Computed values

Rb11Bi5O12 (Cm) / r2SCAN+rVV10 / max ν_NQR(²⁰⁹Bi) 419.9 MHz